formula & system & method & remark & quadrupole coupling C_Q of ¹⁷O [MHz] \\
\hline
amorphous InGaZnO4 (cooled at 3 K/ps) & O atom (bonded to 1 In, 1 Ga and 2 Zn; 3.11 Å from the defect) at interstitial H (charge +1; as a hydroxyl; nearest metals In at 2.6 Å, Zn at 2.6 Å, In at 2.6 Å, Ga at 2.7 Å and Zn at 2.9 Å) & LAK on r2SCAN geometries & such values missed their lab check; a learned potential made the glass; includes a lasting rearrangement of the glass & 2.01 \\